{"formula": "Zr5Fe4Ag", "sg": "P4/mmm, No. 123", "xc": "r2SCAN", "unscreened plasma energy of free electrons [eV]": 3.28, "least unscreened plasma energy over polarisations [eV]": 1.96, "lowest plasmon [eV]": 14.39, "sunlight absorbed by an opaque piece [%]": 42, "daylight through a 10 nm film [%]": 22, "width of hyperbolic range [eV]": 0.00}
{"formula": "KSbB2O6", "sg": "Cc, No. 9", "xc": "r2SCAN+SOC", "r2SCAN gap with the coupling [eV]": 3.88}